DFT results

| compound | space group | system | method | result |
|---|---|---|---|---|
| RbK2PtGe4 | Pmmn, No. 59 | wavelength: 633, thickness: 10 | r2SCAN+rVV10 | lowest of the three principal plasma energies 0.29 eV; second-largest principal plasma energy ħω_p as a fraction of the largest 0.24; optical transmission window width above the lowest-energy plasmon 0.00 eV; R(633 nm) 39 %; negative of the ratio of the real to the imaginary part of the permittivity at 633 nm 0.00; L* colour parameter 67 |
| LiRhAl2 | Fm-3m | wavelength: 633, thickness: 10 | PBEsol | lowest of the three principal plasma energies 7.18 eV; second-largest principal plasma energy ħω_p as a fraction of the largest 1; R(633 nm) 64 %; negative of the ratio of the real to the imaginary part of the permittivity at 633 nm 1.38; L* colour parameter 68; CIELAB red–green component 20 |
| SrCu2GeSb | P4/nmm, No. 129 | wavelength: 532, thickness: 10 | PBEsol | lowest of the three principal plasma energies 3.12 eV; second-largest principal plasma energy ħω_p as a fraction of the largest 1; R(532 nm) 39 %; negative of the ratio of the real to the imaginary part of the permittivity at 532 nm 0.00; L* colour parameter 69; CIELAB red–green component 3 |
| NaLiAu | Pnma, No. 62 | wavelength: 633, thickness: 10 | PBE | lowest of the three principal plasma energies 3.56 eV; optical transmission window width above the lowest-energy plasmon 0.00 eV; R(633 nm) 77 %; negative of the ratio of the real to the imaginary part of the permittivity at 633 nm 1.96; L* colour parameter 88; CIELAB red–green component -11 |
| Hf2TaN4 | Cmmm, No. 65 | wavelength: 633, thickness: 10 | PBE | lowest of the three principal plasma energies 3.86 eV; optical transmission window width above the lowest-energy plasmon 0.37 eV; R(633 nm) 20 %; negative of the ratio of the real to the imaginary part of the permittivity at 633 nm 0.00; L* colour parameter 60; CIELAB red–green component -8 |
| CaAgI | P-3m1 | - | r2SCAN+rVV10 | lowest of the three principal plasma energies 0.20 eV; flat-surface solar absorptance 62 %; negative of the ratio of the real to the imaginary part of the permittivity at 1550 nm 0.77; R(1550 nm) 54 %; absolute reflectance anisotropy between polarizations at 1550 nm 52 points |
| TaRhP2 | P63/mmc | wavelength: 633, thickness: 10 | r2SCAN | lowest of the three principal plasma energies 3.55 eV; R(633 nm) 56 %; negative of the ratio of the real to the imaginary part of the permittivity at 633 nm 0.06; L* colour parameter 75; CIELAB red–green component 6; yellowness (b*) 9 |
| LiCa2CuSb4 | Pm | - | r2SCAN+rVV10 | lowest of the three principal plasma energies 2.57 eV; flat-surface solar absorptance 46 %; negative of the ratio of the real to the imaginary part of the permittivity at 633 nm 0.50; R(633 nm) 54 %; luminous transmittance in daylight (10 nm film) 45 %; absolute reflectance anisotropy between polarizations at 633 nm 42 points |
| ThGa2C2 | P-3m1, No. 164 | - | r2SCAN | lowest of the three principal plasma energies 2.08 eV; flat-surface solar absorptance 52 %; negative of the ratio of the real to the imaginary part of the permittivity at 633 nm 0.00; R(633 nm) 43 %; luminous transmittance in daylight (10 nm film) 22 % |
| SrNiSi | Pnma, No. 62 | - | r2SCAN+rVV10 | lowest of the three principal plasma energies 1.60 eV; flat-surface solar absorptance 48 %; negative of the ratio of the real to the imaginary part of the permittivity at 633 nm 0.11; R(633 nm) 46 %; luminous transmittance in daylight (10 nm film) 43 %; absolute reflectance anisotropy between polarizations at 633 nm 20 points |
| BiThN | P4/nmm | wavelength: 1064, thickness: 10 | r2SCAN | lowest of the three principal plasma energies 1.13 eV; R(1064 nm) 72 %; negative of the ratio of the real to the imaginary part of the permittivity at 1064 nm 6.50; L* colour parameter 74; CIELAB red–green component 3; yellowness (b*) 12 |
| Ti5Ru6Sb3 | R3m, No. 160 | wavelength: 633, thickness: 10 | r2SCAN | lowest of the three principal plasma energies 0.93 eV; R(633 nm) 54 %; negative of the ratio of the real to the imaginary part of the permittivity at 633 nm 0.00; L* colour parameter 79; CIELAB red–green component -1; yellowness (b*) 0.00 |
| jacutingaite (HgPt2Se3) | - | - | r2SCAN | lowest of the three principal plasma energies 1.35 eV; luminous transmittance in daylight (200 nm film) 0.0 % |
| Pd2B | P-3m1, No. 164 | wavelength: 633, thickness: 10 | PBEsol | lowest of the three principal plasma energies 6.45 eV; R(633 nm) 50 %; negative of the ratio of the real to the imaginary part of the permittivity at 633 nm 0.11; L* colour parameter 75; CIELAB red–green component -1; yellowness (b*) 5 |
| LuCuSi | P63/mmc, No. 194 | wavelength: 633, thickness: 10 | PBEsol | lowest of the three principal plasma energies 2.72 eV; second-largest principal plasma energy ħω_p as a fraction of the largest 1; R(633 nm) 66 %; negative of the ratio of the real to the imaginary part of the permittivity at 633 nm 0.68; L* colour parameter 77; CIELAB red–green component 8 |
| Y2PtZn | Fm-3m, No. 225 | wavelength: 633, thickness: 10 | PBEsol | lowest of the three principal plasma energies 3.85 eV; R(633 nm) 52 %; negative of the ratio of the real to the imaginary part of the permittivity at 633 nm 0.52; L* colour parameter 67; CIELAB red–green component 16; yellowness (b*) 7 |